Relaxed structures from a DFT study of a 6-layer stack of WS2 in AbA CaC AbA CaC AbA BcB stacking; sites lettered from the bottom, anions in capitals

They can include metastable forms, forms that only their symmetry keeps from distorting, and reference structures, such as a clean host or a free molecule. Many lattices were held, and may come from another functional.

A free-standing sheet (12 S and 6 W atoms), relaxed in r2SCAN+rVV10:
18
Lattice="2.7482 -1.5867 0 2.7482 1.5867 0 0 0 49" pbc="T T F"
S 0 0 7.298
W 1.832 0 8.863
S 0 0 10.428
S 3.664 0 13.561
W 0 0 15.125
S 3.664 0 16.69
S 0 0 19.811
W 1.832 0 21.376
S 0 0 22.941
S 3.664 0 26.06
W 0 0 27.625
S 3.664 0 29.19
S 0 0 32.31
W 1.832 0 33.875
S 0 0 35.44
S 1.832 0 38.571
W 3.664 0 40.136
S 1.832 0 41.701

A free-standing sheet (12 S and 6 W atoms), relaxed in rev-vdW-DF2:
18
Lattice="2.7455 -1.5851 0 2.7455 1.5851 0 0 0 49" pbc="T T F"
S 0 0 7.397
W 1.83 0 8.975
S 0 0 10.554
S 3.661 0 13.606
W 0 0 15.186
S 3.661 0 16.765
S 0 0 19.816
W 1.83 0 21.395
S 0 0 22.974
S 3.661 0 26.025
W 0 0 27.605
S 3.661 0 29.184
S 0 0 32.235
W 1.83 0 33.814
S 0 0 35.394
S 1.83 0 38.446
W 3.661 0 40.025
S 1.83 0 41.603

A free-standing sheet (12 S and 6 W atoms), relaxed in optB86b-vdW:
18
Lattice="2.7439 -1.5842 0 2.7439 1.5842 0 0 0 49" pbc="T T F"
S 0 0 7.356
W 1.829 0 8.936
S 0 0 10.515
S 3.659 0 13.583
W 0 0 15.163
S 3.659 0 16.743
S 0 0 19.808
W 1.829 0 21.388
S 0 0 22.967
S 3.659 0 26.032
W 0 0 27.612
S 3.659 0 29.193
S 0 0 32.258
W 1.829 0 33.837
S 0 0 35.418
S 1.829 0 38.485
W 3.659 0 40.064
S 1.829 0 41.643

A free-standing sheet (12 S and 6 W atoms), relaxed in LDA:
18
Lattice="2.7114 -1.5654 0 2.7114 1.5654 0 0 0 49" pbc="T T F"
S 0 0 7.755
W 1.808 0 9.32
S 0 0 10.885
S 3.615 0 13.822
W 0 0 15.388
S 3.615 0 16.954
S 0 0 19.897
W 1.808 0 21.462
S 0 0 23.028
S 3.615 0 25.972
W 0 0 27.538
S 3.615 0 29.105
S 0 0 32.047
W 1.808 0 33.612
S 0 0 35.179
S 1.808 0 38.113
W 3.615 0 39.679
S 1.808 0 41.244
